Calculated properties

compound; space group; theory; result
Sc5Al4; #12; DFT (r2SCAN); mean atomic volume 21.6 A^3/atom
Sc6Au2CO; #225; DFT (r2SCAN); "average Bader volume per Sc atom 11.3 Å^3; average Bader volume per Au atom 38.0 Å^3; average Bader volume per C atom 15.8 Å^3; average Bader volume per O atom 12.3 Å^3"
Cs2NaMnO4; P21/m; r2SCAN+U; mean atomic volume 19.1 A^3/atom
PtIn; C2/m; DFT (r2SCAN); "stiffness coefficient c11 188 GPa; stiffness coefficient c12 124 GPa; stiffness coefficient c13 109 GPa; stiffness coefficient c22 217 GPa; stiffness coefficient c23 120 GPa; stiffness coefficient c33 222 GPa"